Compound, Symmetry, Case, Functional, Remark, Result
tetragonal CuRbFCl2, No. 140, "(100)-oriented surface, 3.6 Å film", PBEsol+DMFT, -, maximum long-time d-shell magnetic moment in the paramagnetic phase 0.877 μ_B; maximum instantaneous local moment of a d shell 0.946 μ_B
W2V2S5Te3, P3m1, -, PBEsol+DMFT, -, maximum long-time d-shell magnetic moment in the paramagnetic phase 0.618 μ_B; maximum instantaneous local moment of a d shell 1.908 μ_B
cubic GaRhSb, No. 216, "(110)-oriented surface, 4.3 Å film", PBEsol+DMFT, -, maximum long-time d-shell magnetic moment in the paramagnetic phase 0.071 μ_B; maximum instantaneous local moment of a d shell 1.129 μ_B; ratio of the quasiparticle effective mass to the band mass 1.056
tetragonal Mo6VTi, No. 123, -, PBEsol+DMFT, -, maximum long-time d-shell magnetic moment in the paramagnetic phase 0.061 μ_B; maximum instantaneous local moment of a d shell 1.822 μ_B
tetragonal Sn2Rh, No. 140, -, PBEsol+DMFT, -, maximum long-time d-shell magnetic moment in the paramagnetic phase 0.047 μ_B; maximum instantaneous local moment of a d shell 1.154 μ_B; ratio of the quasiparticle effective mass to the band mass 1.059
NaCoF3, Cmcm, "(110) surface, 5.7 Å film", PBEsol+DMFT, -, maximum long-time d-shell magnetic moment in the paramagnetic phase 2.928 μ_B; maximum instantaneous local moment of a d shell 2.942 μ_B
Ba2HfMoO6, Fm-3m, "neutral Hf vacancy, 40-atom cell", PBEsol+DMFT, -, maximum long-time d-shell magnetic moment in the paramagnetic phase 0.933 μ_B; maximum instantaneous local moment of a d shell 1.741 μ_B
Zr2AlFe7Au2, Cmm2, close pair, PBEsol+DMFT, -, maximum long-time d-shell magnetic moment in the paramagnetic phase 1.791 μ_B; maximum instantaneous local moment of a d shell 2.362 μ_B
triclinic VMo3S3Te5, No. 1, "neutral tellurium vacancy (site 4 of 5), 24-atom cell", PBEsol+DMFT, -, maximum long-time d-shell magnetic moment in the paramagnetic phase 0.407 μ_B; maximum instantaneous local moment of a d shell 1.948 μ_B
orthorhombic Al4Co4Rh2Ru2Ti3Ta, No. 42, -, PBEsol+DMFT, -, maximum long-time d-shell magnetic moment in the paramagnetic phase 0.375 μ_B; maximum instantaneous local moment of a d shell 1.549 μ_B; ratio of the quasiparticle effective mass to the band mass 1.487
Hf6VCN6, I4/mmm, "F substituting for N (site 1 of 3), 16.7% F", PBEsol+DMFT, -, maximum long-time d-shell magnetic moment in the paramagnetic phase 0.604 μ_B; maximum instantaneous local moment of a d shell 1.848 μ_B
inverse Heusler CoFe2Ge, -, -, PBEsol+DMFT, -, maximum long-time d-shell magnetic moment in the paramagnetic phase 2.490 μ_B; maximum instantaneous local moment of a d shell 2.706 μ_B
orthorhombic Cu3Ba2O4Br2, No. 69, -, PBEsol+DMFT, -, maximum long-time d-shell magnetic moment in the paramagnetic phase 0.833 μ_B; maximum instantaneous local moment of a d shell 0.936 μ_B
NiWO4, P2/c, "H substituting for O (next to 1 Ni and 2 W), 6.25% H", PBEsol+DMFT, not the ground state, maximum long-time d-shell magnetic moment in the paramagnetic phase 1.838 μ_B; maximum instantaneous local moment of a d shell 1.890 μ_B
rhombohedral MnTiZr2S6, No. 146, "cadmium at the manganese position, 1 in 4", PBEsol+DMFT, -, maximum long-time d-shell magnetic moment in the paramagnetic phase 3.990 μ_B; maximum instantaneous local moment of a d shell 4.088 μ_B
cubic NbSi, No. 198, "(001)-oriented surface, 5.0 Å film", PBEsol+DMFT, -, maximum long-time d-shell magnetic moment in the paramagnetic phase 0.158 μ_B; maximum instantaneous local moment of a d shell 1.745 μ_B; ratio of the quasiparticle effective mass to the band mass 1.099
tetragonal In2AgNb, No. 123, -, PBEsol+DMFT, -, maximum long-time d-shell magnetic moment in the paramagnetic phase 0.147 μ_B; maximum instantaneous local moment of a d shell 1.779 μ_B
tetragonal Al2CoHf, No. 123, "zirconium at the hafnium position, 1 in 8", PBEsol+DMFT, -, maximum long-time d-shell magnetic moment in the paramagnetic phase 0.316 μ_B; maximum instantaneous local moment of a d shell 1.354 μ_B
tetragonal Ga2ZnIr4Fe, No. 123, -, PBEsol+DMFT, -, maximum long-time d-shell magnetic moment in the paramagnetic phase 2.918 μ_B; maximum instantaneous local moment of a d shell 3.062 μ_B
trigonal Ni2YCaAs2, No. 164, "sodium at the calcium position, 1 in 4", PBEsol+DMFT, -, maximum long-time d-shell magnetic moment in the paramagnetic phase 0.089 μ_B; maximum instantaneous local moment of a d shell 0.959 μ_B
D022 vanadium trialuminide, -, -, PBEsol+DMFT, -, maximum long-time d-shell magnetic moment in the paramagnetic phase 0.169 μ_B; maximum instantaneous local moment of a d shell 1.847 μ_B
tetragonal Ga4Cr2Sc, No. 139, "(101)-oriented surface, 3.9 Å film", PBEsol+DMFT, doubtful: the result may owe much to the strain of another method's geometry, maximum long-time d-shell magnetic moment in the paramagnetic phase 0.581 μ_B; maximum instantaneous local moment of a d shell 2.062 μ_B
orthorhombic V3AsN, No. 63, "oxygen at the nitrogen position, 1 in 6", PBEsol+DMFT, -, maximum long-time d-shell magnetic moment in the paramagnetic phase 0.330 μ_B; maximum instantaneous local moment of a d shell 1.876 μ_B
rhombohedral NiPd2Co4, No. 160, -, PBEsol+DMFT, -, maximum long-time d-shell magnetic moment in the paramagnetic phase 1.506 μ_B; maximum instantaneous local moment of a d shell 1.846 μ_B